Calculated properties

Y3AgZn2 in P4/mmm, (101) surface, 10.1 Å film by LDA -> WF 2.8 eV
PdCrO4 in I41md, (110) surface, 8.9 Å film by r2SCAN -> WF 6.6 eV
Ca3 Cu4 Si2(0 1 0) surface in C2/m, d_slab = 8.0 Å by r2SCAN -> WF 3.7 eV
Cu1 Ni1 Y1 Zn1(11-20) surface in R3m, d_slab = 8.3 Å by PBEsol -> WF 4.1 eV
Ti2Ni in I4/mmm, (100) surface, 13.4 Å film by LDA -> WF 3.6 eV
Au1 Ir2 Mg3 Y3(10-10) surface in P-62m, d_slab = 19.1 Å by HSE06 -> WF 3.0 eV
Fe5 Pd7(1 0 0) surface in C2/m, d_slab = 19.8 Å by r²SCAN+rVV10 -> WF 4.4 eV
Ge1 Sb2 Te4, neutral Ge antisite on the Te site (Ge_Te) (next to 3 Sb) in a sheet, simulation box of 28 atoms by LDA (remark: doubtful) -> WF 5.3 eV
Ag4 Ca5 Pd1(1 0 1) surface in P4/mmm, d_slab = 7.1 Å by r²SCAN+D3(BJ) -> WF 3.2 eV
Ga1 In2 Se1 Te2(1 0 0) surface in I4mm, d_slab = 4.2 Å by HSE06 (remark: doubtful) -> WF 5.0 eV
Au2 In1, slab cut parallel to the (101) plane, ~9 Å thick, outermost In replaced by Bi by HSE06 (remark: doubtful: this k-mesh is coarse for a metal) -> WF 4.1 eV
Au7 Pd5, slab cut parallel to the (100) plane, approximately 13 Å in thickness, {10-12}-oriented in the parent hexagonal frame, silver in place of the outermost gold by HISS -> WF 4.9 eV
Mg5In2Ga in I4/mmm, (100) surface, 11.1 Å film by r²SCAN+SOC -> WF 3.9 eV
Hf4O, (010) film, about 14 Å thick, with Sn for the outermost Hf by HSE06 -> WF 4.4 eV
Ru2 Y1(10-10) surface in P6_3/mmc, d_slab = 9.0 Å by r²SCAN+SOC -> WF 3.1 eV
Al3 Mo1 Ti2(1 0 0) surface in Cmmm, d_slab = 4.1 Å by r²SCAN+SOC -> WF 4.3 eV
BaCa in P4/nmm, (100) surface, 7.0 Å film by r²SCAN+SOC -> WF 2.5 eV
Br1 Cl1 Th1 in P2_1/m, 2D sheet, 1-layer-thick film by rVV10 -> WF 4.8 eV
Pb3 S2 Te1(0 1 0) surface in C2/c, d_slab = 6.5 Å by BLYP -> WF 4.2 eV
Cu4 Ga4 Sr1(1 0 1) surface in I4/m, d_slab = 7.9 Å by BEEF-vdW -> WF 4.4 eV
Zr2CoNiSb2 in I-42d, (110) surface, 8.5 Å film by LDA -> WF 4.3 eV
La1 Rh1 Si2(1 0 0) surface in P2_1/m, d_slab = 8.8 Å by r2SCAN -> WF 2.7 eV
Au1 Ba6 Pt2(10-10) surface in P-31m, d_slab = 20.5 Å by BEEF-vdW -> WF 2.6 eV
Pd1 Sc1 Si1(11-20) surface in P-6m2, d_slab = 4.2 Å by r²SCAN+SOC -> WF 4.1 eV